{"compound": "Hf2AsP(11-20) slab", "space_group": "P6_3/mmc", "system": "thickness t = 7.4 Å", "method": "LDA", "work function [eV]": 4.34}